{"compound": "amorphous indium gallium oxide with an atomic In:Ga ratio of 1:2", "system": "Ga atom (bonded to 5 O; 3.90 Å from the defect) at an O vacancy with two H 3.5 and 4.1 Å away (charge 0; as two H on metals; the missing O was bonded to 1 In and 2 Ga; the metals nearest to the vacant site are Ga at 2.0 Å, In at 2.0 Å, Ga at 2.3 Å, In at 3.0 Å and In at 3.5 Å)", "method": "HSE06 on r2SCAN geometries", "remark": "such values missed their lab check; a learned potential made the glass", "quadrupole coupling C_Q of ⁷¹Ga [MHz]": -18.0}
{"compound": "gaseous SbCl3(SMe2)⁻", "system": "doublet, anion of: trichloro(dimethyl sulfide)antimony", "method": "ωB97X-D3(BJ)", "shortest Sb-Cl distance (center to ligand) [Å]": 2.401, "longest Sb-Cl distance (center to ligand) [Å]": 2.610, "Sb-S distance [Å]": 3.282, "smallest Cl-Sb-Cl angle [degrees]": 93, "largest Cl-Sb-Cl angle [degrees]": 168, "smallest Cl-Sb-S angle [degrees]": 82}
{"compound": "La,F-codoped polar orthorhombic HfO₂ (Pca2₁) with La on 12.5% of cation sites and F on 6.25% of anion sites", "system": "0 GPa, Hf₂₈La₄O₆₀F₄ quasirandom supercell, single configuration", "method": "LDA", "mean static permittivity (at fixed strain)": 21.9, "static permittivity along the long axis a (at fixed strain)": 20.0, "static permittivity along b (at fixed strain)": 23.2, "static permittivity along the polar axis c (at fixed strain)": 22.6}
{"compound": "wurtzite AlN", "space_group": "P63mc", "system": "Li on Al's site next to Mg on Al's site, charge 0, spin 3/2, about Cs symmetry, nucleus: Mg with 4 N at 2.00 to 2.08 Å, part of the defect, 2.08 Å from the atom with the most spin", "method": "PBEsol on HSE06 geometries", "remark": "the isotropic part lacks core polarization", "isotropic ²⁵Mg hyperfine coupling a [MHz]": 1.22, "axial ²⁵Mg hyperfine coupling b (A∥ = a + 2b) [MHz]": -0.38}
{"compound": "monolayer HfS2 on a polar monolayer of CuInP2Se6", "system": "√3×√3 on 1×1 cells, rotated by 30°, the polar layer strained to fit, the polar layer's dipole away from HfS2, which lies on its side without the Cu", "method": "rev-vdW-DF2", "remark": "not checked against measurements", "valence band maximum relative to the vacuum above [eV]": -5.748, "conduction band minimum relative to the vacuum above [eV]": -5.358}
{"compound": "the gas-phase ligand exchange TiHCl3 + AlH3 → TiH2Cl2 + AlH2Cl", "method": "r2SCAN-D4//ωB97X-D3(BJ)", "remark": "not checked against measurements", "reaction enthalpy at 298 K [kJ/mol]": 41.4}
{"compound": "Pca2₁ ZrO₂ with 6.25% Ca on cation sites, compensated by vacancies on 3.12% of O sites", "system": "(001) film with εxx = εyy = 0% in the film plane, one quasirandom Zr₃₀Ca₂O₆₂ supercell, monodomain, index 1 for the long axis, index 3 for the polarization direction relative to fluorite", "method": "r2SCAN+rVV10", "remark": "not checked against measurements; the polar phase is strongly distorted", "piezoelectric constant d33,f of a clamped film (along its normal) [pm/V]": 0.54}
{"compound": "fluorinated monoclinic HfO2(001), with 7.6 bridging F per nm²", "system": "surface Hf atom (bonded to 4 O and 2 F, and to N of the adsorbate; 1.1 Å below the adsorbate-free surface's top heavy atom) beside intact adsorbed NF3, coverage 0.95 per nm²", "method": "r2SCAN ΔSCF on r2SCAN+rVV10 geometries", "remark": "its lab check passed, but had no case like this; one of several forms of this termination; the surface is metastable, as it has a lower form; its calibration, in a metal, may not carry over; at best metastable, as a reacted form is lower; less sure for a transition metal in a compound", "core-level Hf 4f7/2 binding energy (from the vacuum level of the adsorbate-free surface, calibrated to one measured line) [eV]": 22.71}
{"compound": "bare Cu2O(111)", "system": "reaction AlMe3 → AlMe2* + Me* (dissociative adsorption), 1.24 nm² cell", "method": "r2SCAN+rVV10", "remark": "the reference surface relaxed to a lower form; the saddle covers only part of the step; charges from the smooth valence density", "total Bader charge of the atoms that came from the gas (at the transition state) [e]": 0.49}
{"compound": "amorphous In-Ga-Zn oxide (In:Ga:Zn = 3:1:1)", "system": "O atom (neighbours Zn at 1.94 Å (which has 4 O), Zn at 1.95 Å (5 O), In at 2.08 Å (6 O), In at 2.45 Å (6 O)), defect-free, quenched sample 6, 1 eV broadening, energy scale calibrated to ZnO's measured peak", "method": "r2SCAN with a full core hole", "remark": "not checked against measurements; a learned potential made the glass", "peak cross-section of the O K-edge absorption (1st of 5 peaks) [Mb]": 0.85, "peak cross-section of the O K-edge absorption (2nd of 5 peaks) [Mb]": 0.78, "peak cross-section of the O K-edge absorption (3rd of 5 peaks) [Mb]": 0.72, "peak cross-section of the O K-edge absorption (4th of 5 peaks) [Mb]": 0.64, "peak cross-section of the O K-edge absorption (5th of 5 peaks) [Mb]": 0.32}
{"compound": "beta-Ga2O3", "space_group": "C2/m", "system": "S on O's site next to a vacancy of Ga, on the Ga site with 4 O neighbours at a mean 1.84 Å and the O site with 3 Ga neighbours at a mean 1.91 Å, net spin 0 μB at charge -1 and 1 μB at charge -2, in a metastable form at charge -1", "method": "HISS", "remark": "the same atoms are lower as another defect; a lower electronic state was found; one charge is never the lowest (negative U); one vibration describes it poorly; such barriers missed their lab check, and real ones can be far lower", "classical capture barrier from the configuration-coordinate curves (electron capture at charge -1) [eV]": 0.29}
{"compound": "platinum thermal ALD on the Pt(111) surface by alternating PtF₆ and B₂H₆ pulses", "system": "doses: 10 Pa for 2 s then 100 Pa for 10 s, with 5 s purges", "method": "a mean-field microkinetic model on rev-vdW-DF2 (worse than guessing on published processes)", "remark": "this model missed its lab check; depends on steps whose barriers are unknown; whether it grows is reversed if a metal atom can join or leave the film with one halogen; saturation is unsure, as dense layers rebuild the surface; rests on which adsorbates are assumed to crowd each other; the precursor may go on decomposing, so the real window may end far lower; the film may be impure; the window has gaps", "highest temperature of the ALD window (scanned from 50 to 400 °C) [°C]": 400}
{"compound": "antipolar o-Hf₀.₅Zr₀.₅O₂ (001) film (Pbca, freestanding, 2 cation layers thick)", "system": "10.0 x 5.2 x 5.1 Å reference cell for hkl, interleaved Hf and Zr planes, uncovered surfaces", "method": "one-shot HSE06 on r2SCAN+rVV10 orbitals and geometries", "remark": "not checked against measurements; the film left that phase as it relaxed, and what it became depends on the search", "excess energy per surface area (mean of both faces, relative to the crystal) [J/m²]": 1.079, "energy relative to the bulk monoclinic (P21/c) phase [meV per cation]": 938.8}
{"compound": "α-Al2O3", "space_group": "R-3c", "system": "V on Al's site, neutral, 2 unpaired electrons, averaged over directions", "method": "PBEsol (partly with r2SCAN force constants) + T-matrix and Boltzmann transport", "remark": "the same calculation in r2SCAN missed its lab check; leaves out scattering by the defect's spin or reorientation; sensitive to a small gap between the defect's levels", "threshold defect concentration (lowering the lattice thermal conductivity at 300 K by 10%) [cm⁻³]": 1.1e+20}
{"compound": "elemental silicon", "system": "substitutional Au complexed with substitutional Ga, net magnetization 1 μB (q = +1), 2 μB (q = 0)", "method": "DD-r2SCAN + one-dimensional multiphonon theory with HSE06 coupling", "remark": "the spin is unsure; from an extrapolated curve; such values missed their lab check badly, and real capture can be far faster", "direct multiphonon capture cross-section at 300 K (hole capture at charge 0) [cm²]": 4.5e-15}
{"compound": "interstitial H near the interface of pseudomorphic Ge on Si(001)", "system": "5.8 Å into the Ge from interface 1, bonded to 2 Ge at charge +1, bonded to 1 Ge at charge -1, Fermi level at the VBM of Ge, against H2 molecules", "method": "HISS", "remark": "one site in one model; not checked against measurements", "formation energy (charge +1) [eV]": 1.68, "formation energy (charge -1) [eV]": 2.11}